DFT results

GdNaSe2 (space group R-3m), S incorporated on the Se sublattice (S_{Se}), S doping level: 25% by LDA => total spin moment per cell 14 μB, largest single-site spin moment (m_max) 6.904 μB